Calculated properties

We ran HSE06 + spin-orbit coupling on B substituting for Si in plane 1 (site 1, 1 Ti, 1 Ge and 3 Si neighbors) of the amorphous Ti0.50(Si,Ge)0.50/Si0.5Ge0.5 interface (wide sample 9) and found that its segregation energy with respect to a bulk site is -0.52 eV and its shift in the Schottky barrier for electrons is 0.036 eV.
We ran HSE06 + spin-orbit coupling on arsenic replacing silicon at site 1 (surrounded by 2 Pt and 2 Si) in atomic plane 1 of sample 2 of an amorphous Pt0.50Si0.50 contact on silicon and found that its segregation energy with respect to a bulk site is -0.88 eV and its shift in the Schottky barrier for electrons is -0.133 eV.
When Ga for Si in the film (site 1, with 4 Ti and 3 Si as neighbours) at a contact of amorphous Ti0.50Si0.50 on Si, sample 3 is calculated with r2SCAN (VASP, relaxed, cutoff ev: 500, datasets: semicore), the segregation energy with respect to a bulk site is -0.82 eV, the shift in the Schottky barrier for electrons is 0.019 eV and the dopant-induced volume change is 1.17 Å3.
We ran r2SCAN (our DFT code, on VASP's structure) on P substituting for Si in atomic plane 3 of the interface between amorphous Ti0.50(Si,Ge)0.50 and Si0.5Ge0.5 (site 1, coordinated by 2 Ge and 2 Si, sample 3) and found that its segregation energy with respect to a bulk site is -0.8 eV and its shift in the Schottky barrier for electrons is -0.349 eV.
We ran HSE06 + spin-orbit coupling on a-Ti0.62(Si,Ge)0.38/Si0.5Ge0.5 (contact sample 4, dopant: S on Ge, plane 3, site 3, NN: 3 Ge, 1 Si) and found that its segregation energy with respect to a bulk site is -1.43 eV and its shift in the Schottky barrier for electrons is -0.430 eV.
When the B-doped a-Ti0.50Si0.50/Si contact (wide-cell sample 6, dopant on Si site 5 in plane 2, with 4 Si neighbors) is calculated with r2SCAN (VASP, relaxed), the segregation energy with respect to a bulk site is -0.67 eV, the shift in the Schottky barrier for electrons is 0.158 eV and the dopant-induced volume change is -13.4 Å3.
When sulfur replacing silicon at site 4 (surrounded by 1 Co and 4 Si) in atomic plane 2 of sample 2 of an amorphous Co0.50Si0.50 contact on silicon is calculated with r2SCAN (our DFT code, on VASP's structure), the segregation energy with respect to a bulk site is -1.66 eV and the shift in the Schottky barrier for electrons is -0.550 eV.
We ran HSE06 + spin-orbit coupling on S for Si in plane 3 (site 2, with 4 Si as neighbours) at a contact of amorphous Ni0.50Si0.50 on Si, sample 4 and found that its segregation energy with respect to a bulk site is -1.69 eV and its shift in the Schottky barrier for electrons is -1.015 eV.
When the Se-doped a-Ti0.50Si0.50/Si contact (sample 13, dopant on Si site 1 in the film, coordination 3 Ti + 3 Si) is calculated with HSE06 + spin-orbit coupling, the segregation energy with respect to a bulk site is -2.55 eV and the shift in the Schottky barrier for electrons is -0.074 eV.
When phosphorus replacing silicon at site 1 (surrounded by 1 Co and 3 Si) in atomic plane 1 of sample 2 of an amorphous Co0.50Si0.50 contact on silicon is calculated with HSE06 (our DFT code, unrelaxed, k points: 2), the segregation energy with respect to a bulk site is -0.9 eV and the shift in the Schottky barrier for electrons is -0.400 eV.
When In for Ge in the film (site 11, with 4 Ti, 2 Ge and 1 Si as neighbours) at a contact of amorphous Ti0.50(Si,Ge)0.50 on Si0.5Ge0.5, wide sample 4 is calculated with r2SCAN (VASP, relaxed), the segregation energy with respect to a bulk site is -0.91 eV, the shift in the Schottky barrier for electrons is 0.016 eV and the dopant-induced volume change is 6.16 Å3.
We ran HSE06 + spin-orbit coupling on the C-doped a-Ti0.50Si0.50/Si contact (sample 7, dopant on Si site 11 in the film, coordination 7 Ti + 2 Si) and found that its segregation energy with respect to a bulk site is -0.37 eV and its shift in the Schottky barrier for electrons is 0.043 eV.
When phosphorus replacing silicon at site 2 (surrounded by 1 Zr and 4 Si) in atomic plane 2 of sample 2 of an amorphous Zr0.50Si0.50 contact on silicon is calculated with HSE06 + spin-orbit coupling, the segregation energy with respect to a bulk site is -0.69 eV and the shift in the Schottky barrier for electrons is -0.150 eV.
We ran r2SCAN (VASP, unrelaxed) on the S-doped a-Ti0.50Si0.50/Si contact (sample 14, dopant on Si site 1 in plane 2, with 4 Si neighbors) and found that its segregation energy with respect to a bulk site is -1.39 eV and its shift in the Schottky barrier for electrons is -0.300 eV.
When Sb substituting for Si in atomic plane 5 of the interface between amorphous Ni0.50(Si,Ge)0.50 and Si0.5Ge0.5 (site 2, coordinated by 3 Ge and 1 Si, sample 4) is calculated with r2SCAN (VASP, relaxed, k points: 4, spin orbit: False), the segregation energy with respect to a bulk site is -0.54 eV, the shift in the Schottky barrier for electrons is -0.934 eV and the dopant-induced volume change is 9.12 Å3.
We ran HSE06 + spin-orbit coupling on the C-for-Ge substitution on the amorphous side of the Ti0.50(Si,Ge)0.50/Si0.5Ge0.5 junction (sample 13, site 3, local environment: 5 Ti, 1 Ge, 1 Si) and found that its segregation energy with respect to a bulk site is -1.49 eV and its shift in the Schottky barrier for electrons is -0.245 eV.